Simulation summary

crystal, symmetry, theory, energy separation between the two highest valence bands [eV]
BiB2O4F, P32, r²SCAN, 0.01
C7H6N6O2, P-1, r2SCAN+rVV10, 0.00
Ti4Fe8GeSi3, R-3m, r²SCAN, 0.00
RbRhSeS, R3m, r²SCAN, 0.35
Sr6N3Br2Cl, P-3m1, r²SCAN, 0.00
TlSnHF6, P1, r²SCAN, 1.39
C6H3Br3N2, Pca21, r2SCAN+rVV10, 0.00
Rb2BePo2, Ibam, r2SCAN+rVV10, 0.05
Tb2SiI2, P-3m1, r2SCAN+rVV10, 0.00
Tm5As2O10Cl, C2/m, r²SCAN, 0.60
Hg7P6Br4, P21/c, r²SCAN, 0.17
C18H20N8O2Pd, P-1, r2SCAN+rVV10, 0.45